First-principles data

With B2GP-PLYP-D3(BJ)//ωB97X-D3(BJ), we obtain for dissociative ionization of gas-phase ZrF₂Cl₂ by electron impact to give ZrF₂Cl⁺ + Cl + 2e⁻ (remark: not checked against measurements) a thermochemical onset at 0 K of 12.96 eV.